DFT results

r2SCAN-L run on B4P3N (Imm2) (remark: doubtful: it includes the strain energy of another functional's geometry) finished: excess enthalpy over a mechanical mixture of Fmm2 BN and Fmm2 BP = 176.2 meV/atom